Computed values

* fluorinated m-HfO2(001) with 7.6 bridging F/nm², surface Hf atom (bonded to 4 O and 2 F, and to F of the adsorbate; 0.9 Å below the adsorbate-free surface's top heavy atom) beside reacted MoF6 (split into F5Mo (on Hf and O) and F (on Hf)), areal coverage of 0.95 per square nanometer: HSE06 ΔSCF on r2SCAN+rVV10 geometries (remark: its lab check passed, but had no case like this; one of several forms of this termination; the surface is metastable, as it has a lower form; its calibration, in a metal, may not carry over; other products may be lower; less sure for a transition metal in a compound) Hf 4f7/2 core-level binding energy (CLBE, from the surface's pre-adsorption vacuum level, aligned to one measured peak) 23.39 eV